an O vacancy in amorphous InGaZnO4 of low density (5.24 g/cm³), Fermi level at the conduction band minimum, against ½O2 by hybrid DFT (HSE06) (remark: a learned potential made the glass; not checked against measurements) → sample-to-sample standard deviation of E_form at the most favourable site, charge state +2 0.32 eV, sample-to-sample standard deviation of E_form at the most favourable site, charge state 0 0.21 eV
interstitial H in amorphous Ga-Zn oxide (Ga:Zn = 1:2), Fermi level at the conduction band minimum, against ½H2 by DFT (r2SCAN) (remark: a learned potential made the glass; not checked against measurements) → sample-to-sample standard deviation of E_form at the most favourable site, charge state +1 0.21 eV, standard deviation σ over samples of the formation energy E_f(q = -1) at each sample's most stable site, with q = -1 limited to hydride geometries 0.28 eV
H interstitial in amorphous In-Ga-Zn-O (In:Ga:Zn = 1:2:1), Fermi level at the conduction band minimum, against ½H2 by hybrid DFT (HSE06) (remark: a learned potential made the glass; not checked against measurements) → sample-to-sample standard deviation of E_form at the most favourable site, charge state +1 0.19 eV, standard deviation σ over samples of the formation energy E_f(q = -1) at each sample's most stable site, with q = -1 limited to hydride geometries 0.32 eV
vacant O site in amorphous In–Ga oxide (In:Ga = 1:2), Fermi level at the conduction band minimum, against ½O2 by DD-PBE0 (remark: a learned potential made the glass; not checked against measurements) → sample-to-sample standard deviation of E_form at the most favourable site, charge state +2 0.26 eV, sample-to-sample standard deviation of E_form at the most favourable site, charge state 0 0.18 eV
H interstitial in amorphous In-Ga-Zn-O (In:Ga:Zn = 5:1:3), Fermi level at the conduction band minimum, against ½H2 by HISS (remark: a learned potential made the glass; not checked against measurements) → sample-to-sample standard deviation of E_form at the most favourable site, charge state +1 0.13 eV, standard deviation σ over samples of the formation energy E_f(q = -1) at each sample's most stable site, with q = -1 limited to hydride geometries 0.33 eV
vacant O site in amorphous In–Zn oxide (In:Zn = 2:1), Fermi level at the conduction band minimum, against ½O2 by HISS (remark: a learned potential made the glass; not checked against measurements) → sample-to-sample standard deviation of E_form at the most favourable site, charge state +2 0.23 eV, sample-to-sample standard deviation of E_form at the most favourable site, charge state 0 0.18 eV
vacant O site in amorphous Ga–Zn oxide (Ga:Zn = 1:1), Fermi level at the conduction band minimum, against ½O2 by DFT (r2SCAN) (remark: a learned potential made the glass; not checked against measurements) → sample-to-sample standard deviation of E_form at the most favourable site, charge state +2 0.26 eV, sample-to-sample standard deviation of E_form at the most favourable site, charge state 0 0.08 eV
interstitial H in amorphous In-Ga-Zn oxide (In:Ga:Zn = 2:3:1), Fermi level at the conduction band minimum, against ½H2 by HSE06 (relaxed in HSE06) (remark: a learned potential made the glass; not checked against measurements) → sample-to-sample standard deviation of E_form at the most favourable site, charge state +1 0.19 eV, standard deviation σ over samples of the formation energy E_f(q = -1) at each sample's most stable site, with q = -1 limited to hydride geometries 0.19 eV
vacant O site in amorphous In–Zn oxide (In:Zn = 1:5), Fermi level at the conduction band minimum, against ½O2 by hybrid DFT (HSE06) (remark: a learned potential made the glass; not checked against measurements) → sample-to-sample standard deviation of E_form at the most favourable site, charge state +2 0.24 eV, sample-to-sample standard deviation of E_form at the most favourable site, charge state 0 0.23 eV
an O vacancy in amorphous In-Zn oxide (In:Zn = 5:1), Fermi level at the conduction band minimum, against ½O2 by DFT (r2SCAN) (remark: a learned potential made the glass; not checked against measurements) → sample-to-sample standard deviation of E_form at the most favourable site, charge state +2 0.20 eV, sample-to-sample standard deviation of E_form at the most favourable site, charge state 0 0.27 eV
interstitial H in amorphous In-Ga-Zn oxide (In:Ga:Zn = 10:1:1), Fermi level at the conduction band minimum, against ½H2 by DFT (r2SCAN) (remark: a learned potential made the glass; not checked against measurements) → sample-to-sample standard deviation of E_form at the most favourable site, charge state +1 0.10 eV, standard deviation σ over samples of the formation energy E_f(q = -1) at each sample's most stable site, with q = -1 limited to hydride geometries 0.13 eV
an O vacancy in amorphous Ga-Zn oxide (Ga:Zn = 1:5), Fermi level at the conduction band minimum, against ½O2 by HSE06 (relaxed in HSE06) (remark: a learned potential made the glass; not checked against measurements) → sample-to-sample standard deviation of E_form at the most favourable site, charge state +2 0.25 eV, sample-to-sample standard deviation of E_form at the most favourable site, charge state 0 0.20 eV